First-principles data

ordered Ge<sub>0.125</sub>Si<sub>0.875</sub>C [#6]
functional: DFT (r2SCAN)
computed band-gap energy: 2.62 eV

AcPtInSn<sub>2</sub> [#99]
functional: DFT (r2SCAN)
computed band-gap energy: 0.00 eV

RbOH [#62]
functional: DD-r2SCANH with spin-orbit coupling
computed band-gap energy: 7.63 eV

Na<sub>5</sub>AuO<sub>2</sub>Se [#123]
functional: hybrid DFT (HSE06)
computed band-gap energy: 2.79 eV